Calculated properties

According to r²SCAN, PZT 50/50 [I4mm] has a per cent change in a-axis length for a unit-cell volume change of 1 per cent of 0.08 and a percent c-axis strain at 1% volumetric strain of 0.85. At the r2SCAN + spin-orbit coupling level, electrons as charge carriers in magnesium arsenate [P2_1/c] shows a Seebeck coefficient at 900 K and a carrier concentration of 1e+18 cm⁻³ of -538 uV/K, a Seebeck coefficient at 900 K and a carrier concentration of 1e+19 cm⁻³ of -341 uV/K and a Seebeck coefficient at 900 K and a carrier concentration of 1e+20 cm⁻³ of -159 uV/K.